We ran r2SCAN with HSE06 band edges on P on Ti's site in tetragonal BaTiO3 [P4mm] (remark: the perfect host is probably unstable at 0 K; this method missed its lab check) and found that its maximum stable charge state, q_max is 1 e and its q_min (lowest stable charge state) is 0.00 e.
We ran hybrid DFT (HSE06) on interstitial Co in tetragonal PbTiO3 [P4mm] (remark: a lower state may be missing; a further charge may be stable; this method missed its lab check) and found that its maximum stable charge state, q_max is 3 e and its q_min (lowest stable charge state) is 0.00 e.
We ran r2SCAN with HSE06 band edges on interstitial Cu in α-BeO (remark: a lower state may be missing; the carriers may be the host's own; a charge may not be stable; a further charge may be stable) and found that its maximum stable charge state, q_max is 3 e.
When Al-site Be in ScAl₇N₈ [Cm] (ordered-alloy cell, site 2a, N coordination number 4, mean interatomic distance to these N atoms 1.91 Å) is calculated with DD-RSH-CAM (remark: the carriers may be the host's own; a charge may not be stable; this method missed its lab check), the maximum stable charge state, q_max is 1 e.
We ran hybrid DFT (HSE06) on interstitial W in wurtzite CdS [P6₃mc] (remark: a lower state may be missing; a further charge may be stable; this method missed its lab check) and found that its maximum stable charge state, q_max is 3 e and its q_min (lowest stable charge state) is 0.00 e.
When Ta-site Mo in B-Ta₂O₅ is calculated with hybrid DFT (HSE06), the maximum stable charge state, q_max is 1 e.
When In-site Si in zinc-blende InSb [F4̄3m] is calculated with DD-RSH-CAM (remark: this method missed its lab check), the maximum stable charge state, q_max is 1 e and the q_min (lowest stable charge state) is 0.00 e.
When Ba on Ge's site in GeSi3 [P-4m2] (an ordered alloy) is calculated with hybrid DFT (HSE06) (remark: a further charge may be stable; this method missed its lab check), the maximum stable charge state, q_max is 0.00 e.
When Ti-site Rh in anatase TiO₂ [I4₁/amd] is calculated with r2SCAN with HSE06 band edges (remark: the carriers may be the host's own; a charge may not be stable), the maximum stable charge state, q_max is 3 e.
When Si-site Gd in sinoite (Si₂ON₂) is calculated with r2SCAN with HSE06 band edges (remark: this method missed its lab check), the maximum stable charge state, q_max is 3 e and the q_min (lowest stable charge state) is -1 e.
We ran DD-RSH-CAM on interstitial F in hexagonal La₂O₃ (remark: a lower state may be missing; the guest may have taken a host atom's site; this method missed its lab check) and found that its maximum stable charge state, q_max is 3 e.
We ran r2SCAN with HSE06 band edges on interstitial Al in periclase (MgO) (remark: a further charge may be stable; a lower state may be missing) and found that its maximum stable charge state, q_max is 3 e and its q_min (lowest stable charge state) is 0.00 e.
When Cr on Nb's site in B-Nb2O5 [C2/c] is calculated with hybrid DFT (HSE06) (remark: this method missed its lab check), the maximum stable charge state, q_max is 1 e and the q_min (lowest stable charge state) is -2 e.
When Dy-site Ga in bixbyite Dy₂O₃ (at the 8a Wyckoff position with 6 O nearest neighbours, average distance 2.28 Å) is calculated with DD-RSH-CAM (remark: the carriers may be the host's own; a charge may not be stable; a further charge may be stable), the maximum stable charge state, q_max is 2 e.
We ran r2SCAN with HSE06 band edges on Cr on Si's site in 4H-SiC [P63mc] (on the 2b site with 4 C neighbours at a mean 1.89 Å) (remark: a charge may not be stable; this method missed its lab check) and found that its maximum stable charge state, q_max is 2 e.
When Rh on a lattice site in c-Si is calculated with hybrid DFT (HSE06), the maximum stable charge state, q_max is 1 e and the q_min (lowest stable charge state) is -1 e.
When Mo-site Mn in molybdenite (MoS₂) [P6₃/mmc] is calculated with DD-RSH-CAM (remark: this method missed its lab check), the maximum stable charge state, q_max is 1 e and the q_min (lowest stable charge state) is -2 e.
We ran r2SCAN with HSE06 band edges on Ge-site Mo in rutile GeO₂ and found that its maximum stable charge state, q_max is 2 e and its q_min (lowest stable charge state) is 0.00 e.
We ran DD-RSH-CAM on Se-site F in 2H-MoSe₂ (remark: this method missed its lab check) and found that its maximum stable charge state, q_max is 1 e and its q_min (lowest stable charge state) is 0.00 e.
We ran r2SCAN with HSE06 band edges on B-site C in Al₇BN₈ [Cm] (alloy with an ordered atomic arrangement) (remark: this method missed its lab check) and found that its maximum stable charge state, q_max is 1 e and its q_min (lowest stable charge state) is -1 e.
We ran DD-RSH-CAM on interstitial K in tetragonal ZrO₂ (remark: a lower state may be missing; the carriers may be the host's own; a further charge may be stable; this method missed its lab check) and found that its maximum stable charge state, q_max is 1 e and its q_min (lowest stable charge state) is 0.00 e.
We ran DD-RSH-CAM on Te-site F in alpha-Bi₂Te₃ (at the 3a Wyckoff position with 6 Bi nearest neighbours, average distance 3.27 Å) (remark: a charge may not be stable; a further charge may be stable; this method missed its lab check) and found that its maximum stable charge state, q_max is 1 e and its q_min (lowest stable charge state) is -1 e.
We ran DD-RSH-CAM on Si-site Al in Si₂CN₄ [Aea2] (remark: a lower state may be missing; a further charge may be stable; this method missed its lab check) and found that its maximum stable charge state, q_max is 1 e and its q_min (lowest stable charge state) is -1 e.
When interstitial Li in corundum-type Ga₂O₃ is calculated with r2SCAN with HSE06 band edges (remark: a lower state may be missing), the maximum stable charge state, q_max is 1 e and the q_min (lowest stable charge state) is 0.00 e.
When Ga-site Zr in GaAl₇N₈ [Cm] (alloy with an ordered atomic arrangement) is calculated with hybrid DFT (HSE06) (remark: a lower state may be missing; a further charge may be stable; this method missed its lab check), the maximum stable charge state, q_max is 1 e.
When Se-site P in cristobalite-like GeSe₂ [I4̄2d] is calculated with DD-RSH-CAM (remark: this method missed its lab check), the maximum stable charge state, q_max is 1 e and the q_min (lowest stable charge state) is -1 e.
We ran r2SCAN with HSE06 band edges on Mg-site Ga in MgAl₂O₄ spinel [Fd3̄m] (remark: a further charge may be stable; this method missed its lab check) and found that its maximum stable charge state, q_max is 1 e and its q_min (lowest stable charge state) is 0.00 e.
We ran r2SCAN+rVV10 with HSE06 band edges on Al-site P in In₃AlAs₄ [P4̄3m] (alloy with an ordered atomic arrangement) and found that its maximum stable charge state, q_max is 2 e and its q_min (lowest stable charge state) is 0.00 e.
When interstitial Ni in B3 AlSb is calculated with r2SCAN+rVV10 with HSE06 band edges (remark: a lower state may be missing), the maximum stable charge state, q_max is 1 e.
When In on Sn's site in free-standing monolayer SnO is calculated with dielectric-dependent range-separated hybrid r2SCAN, the highest thermodynamically stable charge state is 1 e and the q_min (stable charge states) is -1 e.
We ran r2SCAN with HSE06 band edges on interstitial Ta in cubic perovskite SrTiO₃ (remark: a lower state may be missing; a further charge may be stable) and found that its maximum stable charge state, q_max is 5 e and its q_min (lowest stable charge state) is 3 e.
We ran DD-RSH-CAM on W-site Er in tungstenite (WS₂) [P6₃/mmc] (remark: this method missed its lab check) and found that its maximum stable charge state, q_max is 0.00 e.